Simulation summary

formula	case	theory	remark	molecular penetration barrier of the covering layer, gas-phase reference [eV]
NbCl$_{5}$(ads) on NbSi$_{2}$(10$\bar{1}$2) (Si-term., 6.5 CH$_{3}$/nm² preadsorbed)	1.53 nm² surface supercell	rev-vdW-DF2	may include a further rebuilding of the surface; a rough estimate, and no saddle; the path's top lies elsewhere	0.69
adsorbed MoBr$_{4}$ on tetragonal MoSi$_{2}$(112) (Si termination, 8.1 Cl/nm² preadsorbed)	1.24 nm² surface supercell	RPBE//rev-vdW-DF2	the layer has a lower arrangement that the search missed; may include a further rebuilding of the surface; a rough estimate, and no saddle	2.71